ωB97M-V//ωB97X-D3(BJ) predicts that gaseous Au(NH3) (name: amminegold) (remark: not checked against measurements) has a vertical IE of 6.82 eV, an adiabatic ionization potential of 6.61 eV and an E(neutral) − E(anion) with both at the neutral equilibrium geometry of 0.52 eV.
DFT (LDA) predicts that zinc blende GaN with Zr on 18.8% of the cation sites and compensating vacancies on 6.25% of the cation sites (stress-free, one quasi-random Ga36Zr9N48 cell) (remark: not checked against measurements) has an a of 4.523 angstrom.
DFT-r2SCAN gives an In atom (with a share of the trapped electrons; neighbours O at 2.12, 2.17, 2.26 and 2.28 Å; nearest metal Ga at 2.64 Å; 1.74 Å from the defect) at an O vacancy (charge 0; the missing O was bonded to 1 In and 2 Ga; nearest metals Ga at 1.4 Å, In at 1.7 Å, Ga at 2.9 Å, Zn at 3.3 Å and Ga at 3.4 Å) in amorphous multicomponent oxide with In, Ga and Zn cations in a mole ratio of 1:2:1 (remark: such values missed their lab check, which had only other elements; a learned potential made the glass) an indium-115 quadrupolar coupling C_Q of -339 MHz and a ηQ of 0.36.
B3LYP-D4/C-PCM with no outer waters predicts that [MnF₂(H₂O)₄](aq) (total spin 5/2 in an octahedral environment) has an O–H bond length of the H with the most positive partial charge of 0.971 angstrom, a zero-point energy (ZPE) of 254.6 kJ/mol and a ligancy of Mn of 6.
r2SCAN-D4//ωB97X-D3(BJ) gives the gas-phase dissociative ionization e⁻ + Mo(NtBu)2Me → Mo(NtBu)2⁺ + CH3 + 2 e⁻ (remark: not checked against measurements) an Eth (thermochemical, 0 K) of 8.94 eV.
ωB97M-V/SMD//B3LYP-D4 gives the aqueous-phase scission of the Si-O linkage by HF with H₃O⁺ in the Si(CH₃)₃-OH cluster representing a low-κ organosilicate dielectric (direct mechanism with no adduct intermediate, 3 additional explicit waters, preformed etchant complex at 1 mol/L) (remark: this method missed its lab check) an in vacuo electronic energy contribution to the free energy of activation at 25 °C of -51.7 kJ/mol, an implicit solvation contribution to the free energy barrier at 25 °C of 45.7 kJ/mol, a zero-point energy contribution to the Gibbs free energy of activation at 25 °C of 9.2 kJ/mol, a thermal enthalpy term in the activation free energy at 25 °C of 2.1 kJ/mol and a −TΔ‡S (25 °C) of 48.1 kJ/mol.
ωB97M-V//PBE0-D3(BJ) gives gaseous Mn(triaz)2 (triaz: 1,3-diisopropyltriazenido) a spin multiplicity 2S+1 of the electronic ground state of 6.
binary-encounter-Bethe (BEB) theory on Hartree-Fock orbitals with an ωB97M-V threshold predicts that gaseous GeMe2F (name: fluorodimethylgermanium) (remark: not checked against measurements) has a total ionization cross section at an incident electron energy of 70 eV of 9.66 Å², a total ionization cross section at an incident electron energy of 100 eV of 9.50 Å², a total ionization cross section at an incident electron energy of 200 eV of 7.65 Å², a total ionization cross section at an incident electron energy of 500 eV of 4.55 Å² and a total ionization cross section at an incident electron energy of 1000 eV of 2.77 Å².
HSE06 on r2SCAN geometries gives a Zn atom (bonded to 4 O; 3.22 Å from the defect) at an O vacancy holding two H (charge +2; as one H on metal and a hydroxyl; the missing O was bonded to 2 In and 2 Zn; nearest metals Zn at 1.9 Å, In at 2.2 Å, In at 2.2 Å, Zn at 2.6 Å and Zn at 3.5 Å) in amorphous multicomponent oxide with In, Ga and Zn cations in a mole ratio of 2:1:1 (remark: such values missed their lab check; a learned potential made the glass) a ⁶⁷Zn quadrupolar coupling constant C_Q of 14.4 MHz.
r2SCAN+rVV10 gives the reaction H* + H* → H2(g) (recombinative desorption) at the two atoms of one dimer (Si-H and Si-H) on otherwise clean 2×1 Si₀.₇₅Ge₀.₂₅(001) (surface supercell of 2.41 nm²) (remark: one random arrangement of the alloy) a TS distance between the two H atoms that become bonded of 0.98 angstrom, a transition-state interatomic distance of the Si–H bond broken in the reaction, smaller of two values of 1.67 angstrom, a TS bond length of the longer of the two Si–H bonds that are cleaved of 2.04 angstrom and a lower limit of the transition-state imaginary frequency of 888 cm⁻¹.
CCSD(T)//ωB97X-D3(BJ) gives the gas-phase dissociative ionization e⁻ + HfMeCl3 → HfCl3 + CH3⁺ + 2 e⁻ (remark: not checked against measurements) an Eth (thermochemical, 0 K) of 13.14 eV.
ωB97X-D3(BJ) gives the gas-phase protolysis TaF5 + HI → TaF4I + HF a ΔS_rxn at 298 K and 1 bar of 4.5 J/(mol K) and a ΣZPE(products) − ΣZPE(reactants) of 6.2 kJ/mol.